| Formula | System | Theory | Remark | Result |
|---|---|---|---|---|
| isolated slab with 7 metal-atom layers built from bulk P21/c HfO₂ in the (100) orientation | bare | r²SCAN+rVV10 | not checked against measurements | ECN of cation layer 1 from the higher-vacuum-level face 5.3; ECN of cation layer 2 from the higher-vacuum-level face 6.7; ECN of cation layer 3 from the higher-vacuum-level face 6.8; ECN of cation layer 4 from the higher-vacuum-level face 6.8; ECN of cation layer 5 from the higher-vacuum-level face 6.8; ECN of cation layer 6 from the higher-vacuum-level face 6.8 |
| a free-standing (011) film of 8 cation layers cut from polar orthorhombic (Pca21) ZrO2 | polar axis c, with 1 × (Cl⁻ added on the positive face and H⁺ added on the negative face) per 38 Å² cell | r²SCAN+rVV10 | not checked against measurements | layer-resolved ECoN, cation layer 1 from the positive (P+) polar surface 5.5; layer-resolved ECoN, cation layer 2 from the positive (P+) polar surface 6.5; layer-resolved ECoN, cation layer 3 from the positive (P+) polar surface 6.8; layer-resolved ECoN, cation layer 4 from the positive (P+) polar surface 6.7; layer-resolved ECoN, cation layer 5 from the positive (P+) polar surface 6.7; layer-resolved ECoN, cation layer 6 from the positive (P+) polar surface 6.7 |
| a free-standing (111) film of 5 cation layers cut from monoclinic (P21/c) Hf0.5Zr0.5O2 | Hf and Zr in alternate planes, in-plane lattice relaxed, with areas as cut, bare | r²SCAN+rVV10 | not checked against measurements | mean effective coordination number CN_eff for cation plane 1 from the top surface and its counterpart from the bottom surface 5.6; mean effective coordination number CN_eff for cation plane 2 from the top surface and its counterpart from the bottom surface 6.7; mean effective coordination number CN_eff for cation plane 3 from the top surface and its counterpart from the bottom surface 6.7 |
| isolated TiO₂(001) slab of 6 cation layers cleaved from bulk anatase (I41/amd) | 2×2 cell, with 6 HF taken up on each face per 57 Å² cell | r²SCAN+rVV10 | not checked against measurements | mean effective coordination number CN_eff for cation plane 1 from the top surface and its counterpart from the bottom surface 5.8; mean effective coordination number CN_eff for cation plane 2 from the top surface and its counterpart from the bottom surface 5.9; mean effective coordination number CN_eff for cation plane 3 from the top surface and its counterpart from the bottom surface 6.0 |